DFT results

compound, symmetry, method, mean atomic volume [Å3/atom]
AuAl, P213, DFT (LDA), 16.1